DFT results

With r²SCAN+rVV10, we obtain for the etch step (*Si)3SiH + I(g) → (*Si)3Si• + HI(g) (I• taking H) on (111) surface of silicon with every outermost atom terminated by a single hydrogen atom (1.15 nm² cell) (remark: this method missed its lab check on barriers; semilocal DFT tends to lower or remove radicals' barriers; the saddle may be that of another motion) an E_act (adsorbed reactants → TS) of 0.39 eV and an overall energy barrier (largest increase from any state to a subsequent one, including desorption) of 0.57 eV.
With HSE06 on r²SCAN geometries, we obtain for ZnO (space group P63mc) doped with 2.6×10²¹ cm⁻³ Nb (6.25% of the Zn sublattice) (periodic array of neutral dopants, at the undoped r2SCAN lattice, no spin-orbit coupling) (remark: not checked against measurements) a Nb character of the CBM of 2.1 % and a minority-minus-majority spin splitting of the conduction band minimum (CBM) of 0.206 eV.
Calculations on carbon as an impurity at the Σ = 11 (332) symmetrical tilt boundary about [11̄0] in b.c.c. molybdenum (interstitial, 4.3 solute atoms per nm²) with LAK + Landauer transport (remark: the same calculation in r2SCAN missed its lab check on pure metals' clean boundaries; may not be converged) yield a segregation-induced change in GB specific resistance of 0.148 fΩ m², a RA of 1.11 fΩ m², a mean electron reflection probability of 56.1 % and a ballistic Landauer conductance per unit area of 0.5075 ×10¹⁵ S/m².
With GGA-PBEsol, we obtain for wurtzite Al0.67Sc0.33N with Y on 2.08% of the cation sites (stress-free, one quasi-random Al31Sc16YN48 cell) (remark: not checked against measurements) a lattice parameter a of 3.284 Å and a cell parameter c of 4.977 Å.
Calculations on the rock-salt phase of MgO ((111) film at +2% biaxial strain, space group R-3m, pseudocubic axes a ≤ b ≤ c, single domain at 0 K and fixed strain) with GGA-PBEsol (remark: not checked against measurements; r2SCAN+rVV10 misses the rise in permittivity seen in real (Be,Mg)O films) yield an average static permittivity ⟨ε_s⟩ of 11.3, an out-of-plane ε(0) of 11.2, a total (electronic + ionic) dielectric constant along a of 11.3, a static relative permittivity along the b axis of 11.3 and a static ε_r along c of 11.3.
With PBEsol on HSE06 geometries, we obtain for a missing silicon atom complexed with substitutional arsenic on the silicon site in α-quartz silicon(IV) oxide (charge 0, spin 1/2, about C1 symmetry, nucleus: O with 2 Si at 1.67 Å, part of the defect, 2.88 Å from the atom with the most spin) an a_iso(¹⁷O) of 0.59 MHz, an axial component of the ¹⁷O hyperfine tensor, (A∥ − A_iso)/2 of -0.33 MHz, a ¹⁷O quadrupole coupling constant of -7.57 MHz and a net unpaired spin inside the atomic Voronoi polyhedron of -0.001 electrons.
With rev-vdW-DF2, we obtain for D022 titanium trialuminide (remark: not checked against measurements) a G_f at 200 °C (harmonic phonon calculation) of -0.372 eV per atom, a G_f at 300 °C (harmonic phonon calculation) of -0.365 eV per atom and a G_f at 400 °C (harmonic phonon calculation) of -0.359 eV per atom.
With LAK on r²SCAN geometries, we obtain for an O atom (neighbours Zn at 1.98 Å (which has 4 O), Zn at 1.99 Å (4 O), In at 2.12 Å (5 O), In at 2.20 Å (4 O); 2.84 Å from the defect) at an O vacancy (charge +1; the missing O was bonded to 4 In; nearest metals In at 1.9 Å, In at 2.2 Å, In at 2.3 Å, In at 2.4 Å and Ga at 3.4 Å) in amorphous In-Ga-Zn-O (In:Ga:Zn = 3:1:2) (remark: a learned potential made the glass; it may ionize in a larger cell) a site-projected s spin magnetisation (PAW sphere) of 0.010 electrons and a n_p↑ − n_p↓ within the atomic PAW sphere of 0.088 electrons.
Calculations on the CsCl-type NiAl(110) / about 10 Å of melt-quenched TaN / CsCl-type NiAl(110) junction (the lowest in energy of 3 small samples, listed from the bottom up, close-packed rows parallel) with r²SCAN (remark: this method missed its lab check; a learned potential made the glass) yield a rigid-separation work at the weakest cleavage plane of 3.34 J m⁻², a relaxed W_sep, weakest rigid-cut plane of 2.17 J m⁻², a rigid work of separation (between the lower NiAl and the TaN) of 3.51 J/m² and a rigid work of separation (between the TaN and the upper NiAl) of 3.34 J/m².
With r²SCAN, we obtain for an O atom (bonded to 2 In and 1 Zn; 3.54 Å from the defect) at interstitial H (charge +1; as a hydroxyl; nearest metals Ga at 2.5 Å, Zn at 2.6 Å, In at 2.8 Å, In at 2.8 Å and In at 3.0 Å) in amorphous In-Ga-Zn-O (In:Ga:Zn = 2:2:1) (remark: such values missed their lab check; a learned potential made the glass) a nuclear quadrupole coupling constant C_Q of ¹⁷O of 4.80 MHz and an electric-field-gradient (EFG) asymmetry η of 0.78.
With r²SCAN ΔSCF on r²SCAN+rVV10 geometries, we obtain for a C atom (bonded to 3 H and C) of intact adsorbed acetic acid on clean (001) face of HfO₂ in the monoclinic phase (coverage 0.95 per nm²) (remark: its lab check passed, but had no case like this; the surface is metastable, as it has a lower form; at best metastable, as a reacted form is lower; a bond of the surface opens) a C 1s core-electron binding energy (CEBE) from the adsorbate-free substrate's vacuum level on a scale anchored to one measured line of 290.47 eV.
With RPBE, we obtain for Ru(0001) surface alloy with 25 at.% Ta in the outermost layer (remark: the added element's arrangement is assumed) an E_vac − E_F of 4.8 eV.
With r²SCAN, we obtain for a Zn atom (bonded to 5 O; 2.22 Å from the defect) at an O vacancy holding one H (charge +1; as H on metal; the missing O was bonded to 3 Ga and 1 Zn; nearest metals Ga at 2.1 Å, Zn at 2.2 Å, Ga at 2.4 Å, Ga at 2.5 Å and Ga at 3.1 Å) in low-density amorphous structure of InGaZnO₄ at 5.53 grams per cubic centimetre (remark: not checked against measurements; a learned potential made the glass; the structure isn't a minimum in HSE06; without the cell's charged background, about 0.2 eV higher per unit of positive charge; with the core hole its sign may differ) a Zn 1s binding energy shift in the initial-state approximation, relative to the Zn mean in the pristine film of 0.19 eV and an initial-state zinc 1s core-electron binding energy minus that of the same atom without the defect of 0.43 eV.
With r²SCAN+rVV10, we obtain for the removal of one surface atom as ZrF4(g) on HF-dosed m-ZrO₂(1̄11), initially clean, at an uptake of 6.8 HF nm⁻² (1.33 nm² cell) (remark: not checked against measurements; a rebuilt layer, which a real surface needn't reach; an upper bound) a removal energy at the easiest site found, with any ligands taken from the surface of 6.85 eV.
Calculations on the reaction Al(dmap)(CH3)* → Al(CH3)* + dmap* on Ni(111) (dmap: 1-dimethylamino-2-propoxide) with r²SCAN+rVV10//rev-vdW-DF2 (remark: the same calculation in rev-vdW-DF2 missed its lab check) yield an activation energy from the adsorbed reactant of 0.58 eV.
Calculations on Ni at the Σ9 (221)[1-10] symmetric tilt grain boundary in fcc Ag (one solute atom per 0.76 nm²) with RPBE (remark: only its sign in r2SCAN was checked against measurements) yield a change in ideal work of separation per segregant atom, Rice-Wang thermodynamic model, segregant remaining at its as-fractured site (negative if embrittling) of 0.41 eV.